DFT results

[r2SCAN] amorphous In-Ga oxide (In:Ga = 1:5), Ga atom (with a share of the trapped electrons; neighbours O at 1.86, 1.88 and 1.92 Å; nearest metal Ga at 2.59 Å; 1.59 Å from the defect) at an O vacancy (charge 0; the missing O was bonded to 3 Ga; nearest metals Ga at 1.4 Å, Ga at 1.6 Å, Ga at 2.8 Å, Ga at 3.2 Å and Ga at 3.4 Å) (remark: such values missed their lab check; a learned potential made the glass; the sign means little, as η is near 1): gallium-71 quadrupolar coupling C_Q = 10.8 MHz, η_Q = 0.79
[r2SCAN] amorphous-phase Ga2O3, Ga atom (bonded to 4 O at 1.84 to 1.89 Å) (the lower in coupling of 2 such), undefected host, quenched structure no. 7 (remark: such values missed their lab check; a learned potential made the glass): gallium-71 quadrupolar coupling C_Q = -5.3 MHz, η_Q = 0.54
[LAK on r2SCAN geometries] amorphous Ga-Zn oxide (Ga:Zn = 2:1), Ga atom (bonded to 5 O; 2.37 Å from the defect) at interstitial H (charge -1; as a hydroxyl; nearest metals Ga at 2.4 Å, Zn at 2.5 Å, Zn at 2.7 Å, Ga at 3.2 Å and Ga at 3.2 Å) (remark: such values missed their lab check; a learned potential made the glass; metals trap two of the electrons): gallium-71 quadrupolar coupling C_Q = 9.5 MHz
[LAK on r2SCAN geometries] a-InGaO (In:Ga = 1:2), Ga atom (bonded to 5 O; 2.70 Å from the defect) at interstitial H (charge -1; as a hydroxyl; nearest metals Ga at 2.4 Å, Ga at 2.4 Å, Ga at 2.5 Å, Ga at 2.7 Å and In at 2.9 Å) (remark: such values missed their lab check; a learned potential made the glass; metals trap two of the electrons, and in HSE06 such forms are almost never as stable as charge +1; includes a lasting rearrangement of the glass): gallium-71 quadrupolar coupling C_Q = -13.5 MHz
[LAK on r2SCAN geometries] a-GaZnO (Ga:Zn = 5:1), Ga atom (bonded to 4 O; 2.81 Å from the defect) at an O vacancy (charge 0; the missing O was bonded to 2 Ga and 1 Zn; nearest metals Ga at 1.4 Å, Ga at 1.6 Å, Zn at 2.3 Å, Ga at 2.8 Å and Ga at 3.2 Å) (remark: such values missed their lab check; a learned potential made the glass): gallium-71 quadrupolar coupling C_Q = 24.1 MHz
[HSE06 on r2SCAN geometries] amorphous InGaZnO_x (In/Ga/Zn molar ratio 1/4/1), Ga atom (bonded to 4 O; 2.83 Å from the defect) at an O vacancy (charge +2; the missing O was bonded to 1 In, 1 Ga and 1 Zn; nearest metals Ga at 2.4 Å, Zn at 2.6 Å, In at 2.6 Å, Ga at 2.8 Å and Ga at 2.9 Å) (remark: such values missed their lab check; a learned potential made the glass): gallium-71 quadrupolar coupling C_Q = -11.8 MHz